{"compound": "rutile germanium oxide", "space_group": "P4_2/mnm", "system": "N–F defect pair (N_O–F_O), charge +1, spin 1/2, about C2v symmetry, nucleus: F with 3 Ge at 2.01 to 2.07 Å, part of the defect, 2.46 Å from the atom with the most spin", "method": "HSE", "remark": "in a test radical the isotropic part was over 25% off the all-electron value", "principal value of A(¹⁹F) with the smallest magnitude [MHz]": -26.2, "principal value of A(¹⁹F) with the second-largest magnitude [MHz]": -33.7, "¹⁹F principal hyperfine coupling constant (largest in magnitude) [MHz]": -38.8, "core contribution to the ¹⁹F Fermi-contact hyperfine coupling [MHz]": 2.50}